Calculated properties

Within r²SCAN+rVV10, P42/mnm TaO2(110) on P4/nmm ZrSiSe(001) is found to have a work of interfacial separation of 0.514 J/m^2, a smallest cross-interface atomic separation of 2.75 Å and a V_CPD of -1.18 eV.

Within r²SCAN+rVV10, F-43m GaAs(111)B with a P-3m1 CaZn2As2(0001) overlayer is found to have a work of interfacial separation of 1.42 J/m^2, a smallest cross-interface atomic separation of 2.44 Å and an interface dipole potential step ΔV of 0.321 eV.

I4/mmm La2O2Te(101) on F-43m AlAs(110) was studied in r²SCAN+rVV10, where its work of interfacial separation equals 0.368 J/m^2, its smallest cross-interface atomic separation equals 3.15 Å and its interface dipole potential step ΔV equals -1.08 eV.

Within r²SCAN+rVV10, Im-3m Li(100) on Cmcm SrSn(010), fit 2 is found to have a work of interfacial separation of 0.667 J/m^2, a smallest cross-interface atomic separation of 2.78 Å and a V_CPD of 0.955 eV.

Within r²SCAN+rVV10, Pm-3m FeRh(110) with a P63/mmc V2AlC(10-10) overlayer is found to have a work of interfacial separation of 3.03 J/m^2, a smallest cross-interface atomic separation of 2.42 Å and a V_CPD of -0.476 eV.

Within r²SCAN+rVV10, Fd-3m Si(110) with a Fm-3m KBr(100) overlayer, fit 3 is found to have a work of interfacial separation of 0.223 J/m^2, a smallest cross-interface atomic separation of 2.42 Å and an interface dipole potential step ΔV of -1.25 eV.

P63/mmc MoSe2(0001) with a Fm-3m Pt(111) overlayer was studied in r²SCAN+rVV10 (remark: this method failed a lab check: work of separation), where its work of interfacial separation equals 1.18 J/m^2.

Pnma GeSe(100) with a Fm-3m InTe(111) overlayer was studied in r²SCAN+rVV10 (remark: this method failed a lab check: work of separation), where its work of interfacial separation equals 0.462 J/m^2.

F-43m ZnSe(111)A on I4/mmm La2O2Te(101), fit 3 was studied in r²SCAN+rVV10, where its work of interfacial separation equals 0.852 J/m^2, its smallest cross-interface atomic separation equals 1.99 Å and its interface dipole potential step ΔV equals 2.14 eV.

Bi(0001)/CaF2(111) was studied in r²SCAN+rVV10 (remark: this method failed a lab check: a work of adhesion's change between two substrates), where its work of separation (WoS) equals 0.200 J/m^2, its min(W_sep, 2γ_metal) equals 0.204 J/m^2 and its contact angle θ equals 110 degrees.

Pnma NiSi(011) with a Cmcm YSi(001) overlayer was studied in r²SCAN+rVV10, where its work of interfacial separation equals 2.59 J/m^2, its smallest cross-interface atomic separation equals 2.27 Å and its V_CPD equals -1.57 eV.

P63/mmc MoTe2(0001) with a R-3 La4Ti3O12(0001) overlayer was studied in r²SCAN+rVV10, where its work of interfacial separation equals 0.416 J/m^2, its smallest cross-interface atomic separation equals 3.42 Å and its interface dipole potential step ΔV equals -0.300 eV.

Within r²SCAN+rVV10, Fm-3m Au(100) with a P6/mmm CoSn(10-10) overlayer, fit 3 is found to have a work of interfacial separation of 2.51 J/m^2, a smallest cross-interface atomic separation of 2.50 Å and a V_CPD of -0.782 eV.

Fm-3m Au(110) on R-3m RbLuS2(10-14), fit 2 was studied in r²SCAN+rVV10 (remark: this method failed a lab check: work of separation), where its work of interfacial separation equals 1.06 J/m^2.

Within r²SCAN+rVV10, Fd-3m Si(100) with an I-42d CuAlS2(110) overlayer, fit 3 is found to have a work of interfacial separation of 0.991 J/m^2, a smallest cross-interface atomic separation of 2.21 Å and an interface dipole potential step ΔV of -0.0281 eV.

I-42d AgInSe2(101) with a P3121 GeO2(10-10) overlayer was studied in r²SCAN+rVV10, where its work of interfacial separation equals 1.46 J/m^2, its smallest cross-interface atomic separation equals 2.00 Å and its interface dipole potential step ΔV equals 1.67 eV.